Compound & Space group & Method & Remark & E_f [eV per atom] & expt. \\
\hline
ordered As4Se0.5S2.5 & C2/m & mBEEF & doubtful: it includes the strain energy of another functional's geometry & 0.0 & - \\
In2B2N3As & R3m & HSE06 & doubtful: it includes the strain energy of another functional's geometry & 0.1 & - \\
Ni2Al & I4/mcm & r2SCAN & - & -0.2 & - \\
Au2CoSn & F-43m & HSE06 & doubtful: it includes the strain energy of another functional's geometry & 0.0 & - \\
ZnPtO3 & Cmmm & PBEsol & - & -0.9 & - \\
Ti3TaCu3 & R3m & r2SCAN & - & 0.1 & - \\
FeIr4Mg3 & P4/mmm & HSE06 & - & -0.4 & - \\
ordered Ga0.5Al0.5BAs2 & Ima2 & r2SCAN & - & -0.1 & - \\
Cu4Al3 & R3 & r2SCAN & - & -0.2 & - \\
HfWCN & P3m1 & PBEsol & - & -0.5 & - \\
D019 Fe3Ge & P63/mmc & RPA@PBEsol & doubtful: it includes the strain energy of another functional's geometry & -0.1 & - \\
Cu3NS4 & I-42m & PET-OMat-S (machine-learned potential) & - & 0.2 & - \\
FeCo3B2 & Fmm2 & PBEsol & - & -0.3 & - \\
Ba2TaPt4Si3 & P-4m2 & PET-OMat-S (machine-learned potential) & - & -0.7 & - \\
ordered Sr0.8Ca0.2Te & R-3m & TM & doubtful: it includes the strain energy of another functional's geometry & -1.8 & - \\
PtCuNi & P3m1 & r2SCAN & - & 0.0 & - \\
MgZn3Cd2S2Se4 & Cm & PET-OMat-S+D3(BJ) (machine-learned potential) & - & -0.8 & - \\
Ti7Cr & I4/mmm & r2SCAN+rVV10 & - & 0.2 & - \\
K2InGaSb2 & Cm & PBEsol & - & -0.3 & - \\
Ba2CdSeO6 & Fm-3m & r2SCAN & - & -2.0 & - \\
Ti3VAl2N2 & P-3m1 & PBEsol & - & -1.2 & - \\
NaSn2Te3 & Immm & PET-OMat-S (machine-learned potential) & - & -0.4 & - \\
C10H8Br2F2Sb2Ni & P-1 & BEEF-vdW & doubtful: it includes the strain energy of another functional's geometry & -0.1 & - \\
ScBi2FeO6 & R-3 & vdW-DF-C09 & - & -1.9 & - \\
PdAu2Sn4 & R-3m & SevenNet-l3i5 (machine-learned potential) & - & -0.2 & - \\
ordered Zn0.6Cd0.4S0.4Te0.6 & Cm & PBEsol & - & -0.5 & - \\
Li2CdIn & F-43m & LAK & doubtful: it includes the strain energy of another functional's geometry & -0.3 & - \\
Cu8InSn2 & C2/m & r2SCAN & - & 0.1 & - \\
NiFe & R-3m & PBEsol & - & 0.0 & - \\
Tl2VI5Br & I4mm & r2SCAN & - & -0.8 & - \\
MnFe2Co & I4/mmm & r2SCAN & doubtful: it includes the strain energy of another functional's geometry & 0.3 & - \\
Au3Cu & I4/mmm & MACE-MPA-0 (machine-learned potential) & - & 0.0 & Au3Cu (phase not stated): formation enthalpy -16.1 kJ/mol, or -0.0417 eV/atom (298 K) \\